DFT results

* MgIn2 (010) (Cm), 6.7 Å slab: HSEsol (remark: doubtful: it includes the strain energy of another functional's geometry) surface energy 0.58 J/m²
* MgHgI2 (11-20) (R-3m), 10.2 Å slab: PBEsol surface energy 0.12 J/m²